DFT results

We ran DFT (LDA) on In2GeSiO7 (Cm) and found that its atomic volume is 12.1 Å^3/atom.